DFT results

Crystal	Space group	Functional	Crystallographic density D_x [g/cm^3]	E_hull (compound itself excluded from the hull) [meV per atom]	E_coh per atom [eV atom⁻¹]	Total density of states (TDOS) at E_F [per eV per atom]
FeCoNi2	I4/mmm	DFT-r2SCAN	8.89	28	4.76	0.58